DFT results

ThCu2Sn2 (P4/nmm), +2% biaxial strain in the (001) plane, other dimensions held by PET-OMat-S (machine-learned potential) -> energy relative to the unstrained structure 9.473 meV atom⁻¹, average of the two in-plane principal stresses (tension taken as positive) 3.469 GPa
monoclinic GeC3Si6 (Cm), (001)-plane biaxial strain: +2% by PET-OMat-S (machine-learned potential) -> energy relative to the unstrained structure 8.231 meV atom⁻¹, average of the two in-plane principal stresses (tension taken as positive) 4.518 GPa
Hf2ZrTiN4 (Cm), +0.8% biaxial strain in the (001) plane by PET-OMat-S (machine-learned potential) -> energy relative to the unstrained structure 2.072 meV atom⁻¹, average of the two in-plane principal stresses (tension taken as positive) 3.630 GPa
GeSb2Se4, sheet, -2% uniaxial strain in its plane, at right angles to a shortest lattice vector by rev-vdW-DF2 -> energy relative to the unstrained structure 2.203 meV atom⁻¹, in-plane uniaxial stress (+ tensile, − compressive) -1.783 N/m
double perovskite Sr2MgWO6 (I4/m), (001)-plane biaxial strain: -3% by PBEsol -> energy relative to the unstrained structure 18.35 meV atom⁻¹, average of the two in-plane principal stresses (tension taken as positive) -8.162 GPa
GeSiO4 (Cmmm), +2% uniaxial strain along [100], other dimensions held by MACE-MPA-0+D3(BJ) (machine-learned potential) -> energy relative to the unstrained structure 5.625 meV atom⁻¹, uniaxial normal stress (compression negative) 10.10 GPa
monoclinic In2GaYN4 (Pm), +2% uniaxial deformation along [001], cell otherwise fixed by PBEsol -> energy relative to the unstrained structure 3.748 meV atom⁻¹, uniaxial normal stress (compression negative) 4.442 GPa
tetragonal CsAgO (I4/mmm), (001)-plane biaxial strain: +1% by PBE -> energy relative to the unstrained structure 0.673 meV atom⁻¹, average of the two in-plane principal stresses (tension taken as positive) 0.375 GPa
SiSn (Pmma), -1.2% biaxial strain in the (100) plane by PET-MAD-S 1.6 (machine-learned potential) -> energy relative to the unstrained structure 2.787 meV atom⁻¹, average of the two in-plane principal stresses (tension taken as positive) -1.383 GPa
wurtzite GaN, (0001)-plane biaxial strain: +4.5% by Tersoff (force field) -> energy relative to the unstrained structure 56.54 meV atom⁻¹, average of the two in-plane principal stresses (tension taken as positive) 16.75 GPa
rhombohedral Li2NbBiO6 (R-3), (0001)-plane biaxial strain: +2.25% by SevenNet-0 (machine-learned potential) -> energy relative to the unstrained structure 6.405 meV atom⁻¹, average of the two in-plane principal stresses (tension taken as positive) 3.817 GPa
chalcopyrite CuGaS2, (100)-plane biaxial strain: +1.2% by PBEsol -> energy relative to the unstrained structure 1.593 meV atom⁻¹, average of the two in-plane principal stresses (tension taken as positive) 1.188 GPa